Calculated properties

thermal ALD of NiSi on Ni/Si-terminated NiSi(111) from Ni(EtCp)2, then SiH3CH3, doses: 10 Pa for 2 s then 100 Pa for 10 s, with 5 s purges
functional: a mean-field microkinetic model on optB88-vdW//rev-vdW-DF2 (worse than guessing on published processes)
remark: this model missed its lab check; growth from the precursor alone may be false; the model has no sink for the precursor's carbon, so any that stays limits growth; no growth of NiSi, with solid C favoured; that may be false, as this functional puts deposition too far uphill; not yet steady
net growth per cycle of nickel at a deposition temperature of 200 °C: 0.016 atoms/nm²
net growth per cycle of silicon at a deposition temperature of 200 °C: 0.00 atoms/nm²

Ni thermal ALD on Ni(111) with NiCl2 as the precursor and H2 as the co-reactant, doses: 10 Pa for 2 s then 100 Pa for 10 s, with 5 s purges
functional: a mean-field microkinetic model on optB88-vdW//rev-vdW-DF2 (worse than guessing on published processes)
remark: this model missed its lab check; growth may be false or begin too cold, as the functionals may put it too far downhill; no growth of Ni
net growth per cycle of nickel at a deposition temperature of 100 °C: 0.026 atoms/nm²